Simulation summary

compound, space group, functional, remark, result
vertical BiOCl/SnSb2Te4 heterostructure of monolayers, -, HSE06 with r2SCAN's spin-orbit shift, -, calculated lower sheet's gap 0.585 eV; calculated upper sheet's gap 3.51 eV
cubic FeNi3 (100) on an orthorhombic TiSi (210) substrate, -, r2SCAN+rVV10, -, work of separation 4.41 J/m²; shortest distance across 2.20 Å; contact potential 0.343 eV
Fm-3m Ni(111) on P6/mmm YGa2(0001), -, r2SCAN+rVV10, -, work of separation 3.57 J/m²; shortest distance across 2.48 Å; contact potential 0.712 eV
MoSi2 on top of ZnS (110), -, DFT (r2SCAN), -, interface energy 1.88 J/m²
NaBeSb, P63/mmc, DFT (r2SCAN), -, shear modulus 27 GPa; Young's modulus 65 GPa
"hexagonal SrPd5 (0001) on a hexagonal Ru (10-11) substrate, fit 4", -, r2SCAN+rVV10, -, work of separation 4.29 J/m²; shortest distance across 2.56 Å; contact potential 0.00755 eV
Pm-3m ScPt(110) on Pm-3m HfRu(110), -, r2SCAN+rVV10, -, work of separation 4.04 J/m²; shortest distance across 2.76 Å; contact potential -0.794 eV
Cmc21 K2Se3(100) on Pnma YF3(010), -, r2SCAN+rVV10 with HSE06 band edges, -, valence offset (film less substrate) 5.18 eV; conduction offset (film less substrate) -3.65 eV
cubic Sr3BiN (110) on a tetragonal CuGaS2 (110) substrate, -, r2SCAN+rVV10, -, work of separation 1.09 J/m²; shortest distance across 1.86 Å; interface dipole -3.00 eV
vertical ZrS2/HfS2 heterostructure of monolayers, -, r2SCAN+rVV10, -, binding energy 13.7 meV/Å²; spacing 3.30 Å; interface dipole 0.0243 eV
"tetragonal LaOCl (001) on a cubic Ge (110) substrate, fit 2", -, r2SCAN+rVV10, -, work of separation 0.190 J/m²; shortest distance across 3.09 Å; interface dipole 0.0352 eV
Pm-3n Nb3Au(100) on Pm-3m CsHgF3(100), -, r2SCAN+rVV10, -, shortest distance across 2.01 Å; interface dipole -0.636 eV
orthorhombic CuSe2 (010) on a cubic CoSi2 (111) substrate, -, r2SCAN+rVV10, -, work of separation 1.37 J/m²; shortest distance across 2.33 Å; contact potential -0.138 eV
a-Al2O3 covered by Ta3Tl, -, DFT (r2SCAN), a learned potential made the glass; this method failed a lab check: effective work function on HfO₂, effective work function 3.97 eV
orthorhombic RuAl2 (001) deposited on trigonal SrZn2P2 (0001), -, r2SCAN+rVV10 with HSE06 band edges, -, valence offset (film less substrate) 1.02 eV; conduction offset (film less substrate) 0.164 eV
WSTe on InSe, -, r2SCAN+rVV10 with HSE06 band edges, -, electron barrier from the lower sheet into the upper 1.02 eV